Task: estimate the PBE result for hexagonal Ga₂P₂Sr (No. 194).
Answer: formation energy -0.67 eV per atom

Task: estimate the rev-vdW-DF2 result for orthorhombic BiMo₂O₆Tl (No. 25).
Answer: formation energy -1.65 eV per atom

Q: What does PET-MAD-S 1.6 (machine-learned potential) give for rhombohedral ordered Sc₀.₆In₀.₄N (No. 166)?
A: The formation energy is -1.31 eV per atom.

Q: What does PBE+D3(BJ) give for monoclinic ordered Mg₀.₂₅Zn₀.₇₅Se (No. 8) (remark: doubtful: it includes the strain energy of another functional's geometry)?
A: The formation energy is -0.78 eV per atom.